First-principles data

[HSE06] Cr2Mg6S9 (space group P-31m): computed direct band gap = 2.63 eV
[HSE06] 2H-copper aluminum oxide (space group P6_3/mmc): computed direct band gap = 3.94 eV, density ρ = 5.11 g/cm3, E_compound − E_competing phases = -35 meV atom⁻¹ [expt.: CuAlO2 (delafossite, R-3m): density = 5.06 g/cm³]